Calculated properties

formula; symmetry; case; method; remark; result; measured
KSSeTl; No. 46; uniaxial strain ∥ [010]: +0.75%; PBEsol; -; "energy difference ΔE with respect to the unstrained lattice 0.167 meV/atom; uniaxial tensile stress (negative in compression) 0.259 GPa"; -
CaMg₃O₄; No. 65; -; mBJ; -; calculated smallest direct gap 6.219 eV; -
BaO₆Ta₂; No. 123; -; r2SCAN; -; "ρ 7.770 g/cm3; average distance from each atom to its closest neighbor 2.067 Å; unit cell dimension a 3.966 Å; unit-cell edge length c 8.086 Å; mean distance between the barium site and the 12 closest atoms 2.796 Å"; BaO6Ta2 (hexagonal, P6/mmm): density 7.65 g/cm³ (experimental density)
Al₆Pt₄RhRu; No. 139; -; SCAN; -; formation enthalpy -1.2 eV atom⁻¹; -
ordered MgMnSi₀.₇₅Ge₀.₂₅; No. 107; -; SevenNet-0 (machine-learned potential); not the ground state; formation enthalpy -0.2 eV atom⁻¹; -
Bi₂O₆Sr; No. 162; (10-10) biaxial strain, ε = +1.5%; r2SCAN; -; wavenumber of the lowest-lying optical phonon at the Brillouin zone centre (negative if imaginary) 85.13 cm-1; -
AgCuIn; No. 107; (100) biaxial strain, ε = -4.5%; PBEsol; -; "average DOS within approximately ±0.2 eV of the Fermi level 0.278 states/eV per atom; Fermi-surface average of vF 11.41 10⁵ m/s; energy difference ΔE with respect to the unstrained lattice 8.500 meV/atom; average in-plane normal stress (+ tensile, − compressive) -1.614 GPa"; -
LaNaOTe; P4/nmm; -; PBEsol; doubtful; direction-averaged hole mass mh (harmonic mean) 0.610 mₑ; -